According to PET-OMat-S (machine-learned potential), GeNiPtSi (space group No. 6) has an average volume per atom of 14.5 Å^3/atom. At the GLLB-SC level, Al2O4Zn spinel (+1.5% biaxial strain parallel to (001)) shows an electron band mass of 0.39 m0.